DFT results

Ni on Si's site in diamond cubic Si (Fd-3m) (charge -1, spin 1/2, about Cs symmetry, nucleus: Si with 4 Si at 2.36 Å, 5.98 Å from the atom with the most spin, mean of 2 alike) was studied in DD-PBE0 on HSE06 geometries (remark: not the lowest state that a search found; the ground state is unsure), where its atomic spin population (Voronoi partitioning) equals 0.027 electrons.